| Formula | Symmetry | System | Method | Remark | Nearest-neighbor Er-Se distance (charge state 0) [Å] | Δr(Er) from the lattice site, q = 0 [Å] | Nearest-neighbor Er-Se distance (charge state -2) [Å] | Δr(Er) from the lattice site, q = -2 [Å] |
|---|---|---|---|---|---|---|---|---|
| As2Se3 | C2/m | Er on As's site, on the 4i site with 6 Se neighbours at a mean 2.68 Å | DD-RSH-CAM | this charge state isn't settled | 2.79 | 0.18 | 2.78 | 0.21 |